First-principles data

gaseous CuBr2, name: copper dibromide / ωB97M-V//ωB97X-D3(BJ) / weight of Cu-centered 3d orbitals in the relaxed anion's excess-electron orbital 55 % / weight of Br-centered 4p orbitals in the relaxed anion's excess-electron orbital 44 % / RMS orbital radius of the additional electron in the relaxed negative ion 1.9 Å